Calculated properties

Compound & Symmetry & System & Theory & Remark & Result & observed \\
\hline
B2 AgMg & #221 & - & PW91 & - & DOS within ~0.2 eV of E$_F$ 0.285 states/eV per atom; ⟨v$_F$⟩ 12.80 10⁵ m/s & - \\
Y2AgGa & P4/mmm & at 6 GPa & PW91 & - & DOS within ~0.2 eV of E$_F$ 0.636 states/eV per atom & - \\
PbCuCoFe & #216 & - & PBE & doubtful & DOS within ~0.2 eV of E$_F$ 0.401 states/eV per atom; spin polarization near the Fermi level -2.09 % & - \\
Zr$_5$CN$_4$ & #12 & (100)-plane biaxial strain: +3%, cell clamped out of plane & PBEsol & - & DOS within ~0.2 eV of E$_F$ 0.309 states/eV per atom; strain energy 38.59 meV/atom; mean biaxial stress (tension positive) 16.28 GPa & - \\
ReSnSe$_2$Te$_2$ & #6 & under 4.5 GPa pressure & PBEsol & - & DOS within ~0.2 eV of E$_F$ 0.430 states/eV per atom & - \\
LuGe2 & Cmmm & -2% biaxial strain in the (100) plane & optB86b-vdW & - & DOS within ~0.2 eV of E$_F$ 0.355 states/eV per atom & - \\
iridium(IV) oxide & #136 & -1.5% isotropic strain within the (001) plane & PBE & - & DOS within ~0.2 eV of E$_F$ 0.463 states/eV per atom & - \\
Mn$_2$Ge$_2$Se$_3$Te & #6 & uniaxially strained by -2.4% along [100] & LDA (VWN) & - & DOS within ~0.2 eV of E$_F$ 0.337 states/eV per atom; spin polarization near the Fermi level -12.54 %; maximum site-projected spin moment 4.200 Bohr magnetons & - \\
Sr2TiNbO6 & P4/mmm & +1% biaxial strain in the (001) plane & PBE & - & DOS within ~0.2 eV of E$_F$ 0.202 states/eV per atom & - \\
hexagonal NiCoP & - & - & PBEsol & doubtful & DOS within ~0.2 eV of E$_F$ 0.581 states/eV per atom & - \\
Co2AgPd & P2/m & - & revPBE & - & DOS within ~0.2 eV of E$_F$ 1.116 states/eV per atom; ⟨v$_F$⟩ 2.930 10⁵ m/s; spin polarization near the Fermi level -73.07 %; maximum site-projected spin moment 1.875 Bohr magnetons & - \\
CoRu & #221 & - & r2SCAN & - & DOS within ~0.2 eV of E$_F$ 1.261 states/eV per atom; ⟨v$_F$⟩ 4.123 10⁵ m/s; spin polarization near the Fermi level 14.31 %; maximum site-projected spin moment 2.130 Bohr magnetons & - \\
Ta$_3$NbSi$_4$ & #47 & - & PBE & - & DOS within ~0.2 eV of E$_F$ 0.438 states/eV per atom & - \\
SnPbNF & - & 2D slab & WC & doubtful: it relaxed to a cell whose proportions differ from the given one's by over 8% & DOS within ~0.2 eV of E$_F$ 0.498 states/eV per atom & - \\
beta-diplatinum silicide & - & +3.6% uniaxial deformation along [0001], cell otherwise fixed & r2SCAN+rVV10 & - & DOS within ~0.2 eV of E$_F$ 0.207 states/eV per atom; strain energy 14.11 meV/atom; applied uniaxial stress (σ > 0 for tension) 8.340 GPa & - \\
Mg$_6$As$_3$Bi & #166 & -0.75% isotropic strain within the (0001) plane & PBEsol & - & DOS within ~0.2 eV of E$_F$ 0.104 states/eV per atom; strain energy 0.664 meV/atom; mean biaxial stress (tension positive) -0.572 GPa & - \\
PtSi & Pnma & on the lattice of NiSi & RPBE & - & DOS within ~0.2 eV of E$_F$ 0.202 states/eV per atom & - \\
ReWO$_6$ & #123 & -1.5% isotropic strain within the (110) plane & WC & - & DOS within ~0.2 eV of E$_F$ 0.156 states/eV per atom; strain energy 9.030 meV/atom; mean biaxial stress (tension positive) -7.263 GPa & - \\
InAuPd$_2$ & #225 & under 5 GPa pressure & PBE & - & DOS within ~0.2 eV of E$_F$ 0.358 states/eV per atom; ⟨v$_F$⟩ 9.452 10⁵ m/s & - \\
AlNbN$_2$ & #164 & +2.4% isotropic strain within the (0001) plane & PBE & - & DOS within ~0.2 eV of E$_F$ 0.295 states/eV per atom; ⟨v$_F$⟩ 4.275 10⁵ m/s; strain energy 20.54 meV/atom; mean biaxial stress (tension positive) 13.25 GPa & - \\
HfMoP$_2$ & #164 & - & LDA & - & DOS within ~0.2 eV of E$_F$ 0.383 states/eV per atom & - \\
B2 nickel monoaluminide & #221 & - & r2SCAN & - & DOS within ~0.2 eV of E$_F$ 0.381 states/eV per atom & - \\
hexagonal hafnium diboride & - & - & PBE+U & - & DOS within ~0.2 eV of E$_F$ 0.100 states/eV per atom & - \\
L11 PtCo & - & - & MS2 & - & DOS within ~0.2 eV of E$_F$ 1.094 states/eV per atom; ⟨v$_F$⟩ 4.047 10⁵ m/s; spin polarization near the Fermi level -68.35 %; maximum site-projected spin moment 1.994 Bohr magnetons & PtCo (CuAuI type, P4/mmm): ordered moment = 1.6 μB (for Co, ordered) \\